DFT results

Compound; Space group; Case; Theory; Remark; Result; expt.
yttrium tantalum oxide (YTaO4); P21, monoclinic; -; DFT (PBEsol); -; electron effective mass m* 1.39 m₀; -
α-SnO; P4/nmm; sheet, 3 layers; DFT (LDA); -; ionization potential 4.5 eV; SnO (P4/nmm): ionisation energy = 4.65 eV (film, p-type, measured in air, photoelectron spectroscopy in air)
AgAuSSe; R3m, rhombohedral; -; DFT (LDA); -; wavenumber of the lowest-lying optical phonon at the Brillouin zone centre (negative if imaginary) 23.49 cm⁻¹; -
pyrite-type PtBi2; -; (001)-oriented surface, 13.4 Å thick layer; DFT (PBEsol); -; "avg. NN distance r_NN 2.734 angstrom; vertical distance between the film's topmost and bottommost nuclei 11.52 angstrom; shortest interatomic distance 2.726 angstrom"; -
CsCl-type CsBr; Pm-3m, cubic; Te incorporated on the Br sublattice (Te_Br), sublattice concentration 1/16; PBE+D3(BJ); -; "total magnetic moment per cell 1 μB; largest atomic spin magnetic moment 0.673 μB"; -
BeGeAsP; I212121, orthorhombic; -; PET-MAD-S 1.6 (machine-learned potential); -; Debye temperature from elastic constants 455.6 K; -
SnGeSi10; Cm; neutral Si vacancy (site 2 of 10), 36-atom cell, from the pure elements; WC; doubtful: it includes the strain energy of another functional's geometry; formation energy E_f 1.5 eV; -
ordered AlP0.5As0.5; P3m1, trigonal; neutral P-on-As antisite (P_As), 36 atoms per supercell, pure elements as reference; DFT (r2SCAN); doubtful: it includes the strain energy of another functional's geometry; formation energy E_f -0.2 eV; -
NbWSeS3; Cm; -; PBE+D3(BJ); -; "mean separation ⟨d⟩ between sulfur and its 3 closest neighbors 2.434 angstrom; mean separation ⟨d⟩ between selenium and its 3 closest neighbors 2.559 angstrom"; -
CdAsSe3; R-3, rhombohedral; -; optB88-vdW; -; bulk modulus B_0 33 GPa; -
strontium iron arsenide (SrFe2As2); I4/mmm, tetragonal; (101)-oriented surface, 3.8 Å thick layer; DFT (LDA); doubtful; ionization potential 4.6 eV; -
TiSSe; P63mc; sheet, 3 layers; PBE+D3(BJ); -; energy of cleavage 0.5 J/m^2; -